bare Pt(111), surface Pt atom (bonded to 9 Pt, and to N of the adsorbate; 0.2 Å above the adsorbate-free surface's top heavy atom; one of 2 alike) beside intact adsorbed SiMe2(NMe2)2, coverage 0.94 per nm²; RPBE ΔSCF on r2SCAN+rVV10 geometries (remark: its lab check passed, but had no case like this); Pt 4f7/2 binding energy (referenced to the Fermi level, calibrated to one measured line) 71.06 eV; Pt 4f7/2 core-level shift with respect to the substrate line 0.00 eV